{"compound": "Im-3m Fe(100)/Pnma LaYO₃(100)", "method": "r2SCAN+rVV10 with HSE06 band edges", "remark": "this method failed a lab check: a barrier's change between two metals on one substrate", "electron injection barrier [eV]": 2.21, "hole injection barrier [eV]": 4.14}
{"compound": "Fm-3m MgO(100) on F-43m Li₂AgSb(100)", "method": "r2SCAN+rVV10", "W_sep [J/m^2]": 0.731, "closest atomic contact across the interface [Å]": 1.92, "interface dipole barrier [eV]": -1.25}
{"compound": "Fm-3m PbF₂(110) on Ia-3 La₂O₃(110)", "method": "r2SCAN+rVV10", "W_sep [J/m^2]": 1.48, "closest atomic contact across the interface [Å]": 2.28, "interface dipole barrier [eV]": 1.41}
{"compound": "P6₃/mmc VP(10-10) on Fm-3m SrS(100)", "method": "r2SCAN+rVV10", "closest atomic contact across the interface [Å]": 3.24, "interface dipole barrier [eV]": 0.979}
{"compound": "Pnma SrHfO3(010) on Pnma CaZrO3(010)", "method": "r2SCAN+rVV10 with HSE06 band edges", "ΔEv (SrHfO₃ relative to CaZrO₃) [eV]": 0.278, "ΔEc (SrHfO₃ relative to CaZrO₃) [eV]": 0.388}
{"compound": "Mg(0001) on YF3(111) (β-YF3 structure)", "method": "r2SCAN+rVV10", "interface distance d_int [Å]": 2.00}
{"compound": "P6₃/mmc Hf(0001)/Fm-3m CeO₂(111)", "method": "r2SCAN+rVV10 with HSE06 band edges", "remark": "this method failed a lab check: a barrier's change between two metals on one substrate", "electron injection barrier [eV]": 0.683, "hole injection barrier [eV]": 2.79}
{"compound": "CaLuThB₃N₆", "space_group": "P-1", "system": "wavelength: 589", "method": "HSE06 with independent particles, at 589 nm", "HSE06 refractive index at 589 nm (for photon energies below the direct gap)": 2.34, "birefringence Δn at 589 nm from the HSE06 band structure (for a photon energy below the direct gap)": 0.137}
{"compound": "P-3m1 ZrS₂(0001)/Fm-3m Cs₂SnCl₆(111) stack", "method": "r2SCAN+rVV10 with HSE06 band edges", "ΔEv (ZrS₂ relative to Cs₂SnCl₆) [eV]": 1.06, "ΔEc (ZrS₂ relative to Cs₂SnCl₆) [eV]": -1.19}
{"compound": "P4₂/mnm TiO₂(100) on P6₃/mmc MoTe₂(0001)", "method": "r2SCAN+rVV10", "W_sep [J/m^2]": 0.306, "closest atomic contact across the interface [Å]": 3.29, "interface dipole barrier [eV]": 0.398}
{"compound": "P6₃mc CdBr₂(0001) [4H polytype]/C2/m MnPS₃(001) stack", "method": "r2SCAN+rVV10 with HSE06 band edges", "ΔEv (CdBr₂ relative to MnPS₃) [eV]": -1.14, "ΔEc (CdBr₂ relative to MnPS₃) [eV]": -0.243}
{"compound": "Im-3m K(110) on Fm-3m CaF2(110), fit 3", "method": "r2SCAN+rVV10", "remark": "this method failed a lab check: work of separation", "W_sep [J/m^2]": 0.368}
{"compound": "Fm-3m BaS(100) on R-3 Y₆WO₁₂(11-20)", "method": "r2SCAN+rVV10", "W_sep [J/m^2]": 0.947, "closest atomic contact across the interface [Å]": 2.55, "interface dipole barrier [eV]": 0.907}
{"compound": "Au/ZnS(001) Schottky junction", "method": "r²SCAN", "areal energy density of the interface [J/m^2]": 0.952}
{"compound": "P2₁3 RhSi(100) on P2₁/c ZrO₂(11-1)", "method": "r2SCAN+rVV10", "remark": "this method failed a lab check: work of separation", "W_sep [J/m^2]": 1.16}
{"compound": "Fm-3m SrSe(100) on P-4m2 HgCdTe2(001) [zincblende (100)]", "method": "r2SCAN+rVV10 with HSE06 band edges", "ΔEv (SrSe relative to HgCdTe₂) [eV]": -0.807, "ΔEc (SrSe relative to HgCdTe₂) [eV]": 1.70}
{"compound": "Fm-3m MgO(100) on Pnma Ca2Si(100)", "method": "r2SCAN+rVV10", "W_sep [J/m^2]": 0.507, "closest atomic contact across the interface [Å]": 2.37, "interface dipole barrier [eV]": -0.511}
{"compound": "Pnma YScO₃(100) on Amm2 BaTiO₃(010), coincidence cell 2", "method": "r2SCAN+rVV10", "W_sep [J/m^2]": 2.54, "closest atomic contact across the interface [Å]": 2.05, "interface dipole barrier [eV]": 0.0473}
{"compound": "junction between GaAsSb (62.5% Sb) and InAlAs (18.75% In) on a (001) In₀.₁₈₇₅Al₀.₈₁₂₅As substrate", "method": "HSE06 + SOC", "ΔEc (In₀.₁₈₇₅Al₀.₈₁₂₅As relative to GaAs₀.₃₇₅Sb₀.₆₂₅) [eV]": 0.0785, "ΔEv (GaAs₀.₃₇₅Sb₀.₆₂₅ relative to In₀.₁₈₇₅Al₀.₈₁₂₅As) [eV]": 1.17, "calculated bandgap of GaAs₀.₃₇₅Sb₀.₆₂₅ [eV]": 0.722, "calculated bandgap of In₀.₁₈₇₅Al₀.₈₁₂₅As [eV]": 1.97}
{"compound": "P21/c HfO2(11-1) on Pmn21 AgCd2GaS4(100), fit 2", "method": "r2SCAN+rVV10 with HSE06 band edges", "ΔEv (HfO₂ relative to AgCd₂GaS₄) [eV]": -1.95, "ΔEc (HfO₂ relative to AgCd₂GaS₄) [eV]": 1.49}
{"compound": "Ti₃Si₂", "space_group": "P4/mbm", "method": "r²SCAN", "bulk modulus B [GPa]": 153}
{"compound": "Fm-3m Li₂Se(110) on Fm-3m Li₂S(110), coincidence cell 3", "method": "r2SCAN+rVV10", "W_sep [J/m^2]": 1.32, "closest atomic contact across the interface [Å]": 2.46, "interface dipole barrier [eV]": 0.313}
{"compound": "In0.75Ga0.25As/In0.3125Al0.6875As0.5625Sb0.4375 on In0.375Al0.625As(001)", "method": "HSE06 + SOC", "ΔEc (In₀.₃₁₂₅Al₀.₆₈₇₅As₀.₅₆₂₅Sb₀.₄₃₇₅ relative to In₀.₇₅Ga₀.₂₅As) [eV]": 1.03, "ΔEv (In₀.₇₅Ga₀.₂₅As relative to In₀.₃₁₂₅Al₀.₆₈₇₅As₀.₅₆₂₅Sb₀.₄₃₇₅) [eV]": -0.196, "calculated bandgap of In₀.₇₅Ga₀.₂₅As [eV]": 0.460, "calculated bandgap of In₀.₃₁₂₅Al₀.₆₈₇₅As₀.₅₆₂₅Sb₀.₄₃₇₅ [eV]": 1.29}
{"compound": "YNi₂Si₂", "space_group": "Pbcm", "method": "r²SCAN", "net magnetization [Bohr magnetons per atom]": 0.0}